Computed values

decomposition of adsorbed HfCp(N(CH3)2)2 to adsorbed HfCp(N(CH3)2) and adsorbed N(CH3)2 on the Hf/N-terminated (100) surface of HfN / rev-vdW-DF2 (remark: this method missed its lab check) / forward barrier E_a,fwd, referenced to the adsorbed reactant 0.91 eV
amorphous TiSi2O6, one HCl molecule, at one cell's bottleneck, in a ring of 2 Ti, 4 Si and 6 O atoms, centred 1.8 Å from the nearest atom of the undisturbed glass, closest contact H to O 2.14 Å / r2SCAN+rVV10 (remark: not checked against measurements; a learned potential made the glass; for the intact gas, which may also react with the glass) / E_TS − E_gas for permeation (TS: highest point of the easiest path through the glass, gas: free-gas reference state) 1.37 eV / zero-point contribution to the permeation barrier 0.07 eV
clean W(110) surface, band of the bend of CH bonded to two C and Ru (the 6th highest in wavenumber of 6 such; 3 modes per cell) at the reacting site after the step RuCp2 → Ru(C5H5)* + C5H5*, lateral cell size 1.1 nm² / r2SCAN+rVV10 (remark: such values missed their lab check in r2SCAN+rVV10; the product may have lower forms) / minimum harmonic wavenumber among the band's modes 782 cm-1 / harmonic wavenumber of the highest mode in the band 804 cm-1
H-decorated V_P near the In-terminated interface of Al2O3 on InP(001), 2.0 Å into InP from interface 1 (cation-terminated top (001) face of InP, in contact with Al2O3) / TASK (remark: one site in one model; a metastable level in HSE06; the passivant doesn't stay bonded at the defect; includes a wider rearrangement of the stack; its depth differs with its charge; the same calculation in HSE06 missed its lab check) / trap energy E_T − E_V for the +2/+1 transition, with respect to the InP valence band 0.98 eV
amorphous HfO2 bearing 6.7 fluorine atoms per square nanometer, C atom (bonded to H and 2 O) of intact adsorbed HCOOH, at a coverage of 0.84/nm² / r2SCAN ΔSCF on r2SCAN+rVV10 geometries (remark: its lab check passed, but had no case like this; one small patch, and a learned potential made the glass; the surface is metastable, as it has a lower form; at best metastable, as a reacted form is lower; a bond of the surface opens; less sure, as electrons probably drifted into a level that the hole pulls down) / binding energy E_b of the carbon 1s level with respect to the vacuum level of the surface without adsorbates (calibrated to one measured line) 294.91 eV
complex of GeCl2(CH3)2 with Al(CH3)2Cl formed when GeCl3CH3 and Al(CH3)3 exchange ligands in the gas phase, singlet state / ωB97X-D3(BJ) / separation of the aluminum and chlorine atoms between which the reaction forms a bond 2.16 Å / Mayer bond order of the Al–Cl bond formed in the reaction 0.96
one adsorbed Bi atom on an Al(110) substrate / transition-state theory on RPBE with r2SCAN+rVV10's prefactor (remark: the same calculation in r2SCAN+rVV10 missed its lab check on barriers) / hop frequency per pathway in the easiest direction at 25 °C 190 s⁻¹ / hop frequency per pathway in the easiest direction at 100 °C 17000 s⁻¹ / hop frequency per pathway in the easiest direction at 250 °C 2.9e+06 s⁻¹ / hop frequency per pathway in the easiest direction at 400 °C 5e+07 s⁻¹
polar orthorhombic (Pca21) HfO2 with Sr on 3.12% of the cation sites and W on 3.12% of the cation sites, stress-free, one quasi-random Hf30SrWO64 cell / r2SCAN (remark: not checked against measurements) / lattice constant a 5.264 Å / b-axis lattice parameter 5.045 Å / unit-cell dimension along the c axis 5.077 Å